DFT results

CdCo2P2 in I4/mmm | PBEsol (remark: without LO-TO splitting) | highest-frequency Γ mode without LO–TO splitting: 480 cm⁻¹
AgNi4 in R-3m, constrained to the Pd4Ag lattice | HSE06 | DOS near E_F (about ±0.2 eV): 0.389 states/eV per atom | spin polarization near the Fermi level: -36.33 % | maximum site-projected spin moment: 1.171 μB
RbMgBiBr6 in P312, on the lattice of CsMgBiBr6 | PBEsol | lowest ω_opt(Γ) (< 0 if imaginary): 29.32 cm⁻¹
SnHgAu2SSe3 in Cm | PBEsol | formation energy from the elements: -0.1 eV/atom